Computed values

crystal & theory & shortest bond from adsorbate Al to surface Zr [Å] & shortest bond from adsorbate Al to surface Al [Å] & shortest bond from adsorbate O to surface Al [Å] & Al-C bond length within the adsorbate [Å] & longest C-C bond length within the adsorbate [Å] & Al-O bond length within the adsorbate [Å] \\
\hline
Al(CH3CH(CH2)CH3)(CH3O) adsorbed on Al-terminated D023-ZrAl3(110) & rev-vdW-DF2 & 2.82 & 2.85 & 1.89 & 1.99 & 1.54 & 1.87 \\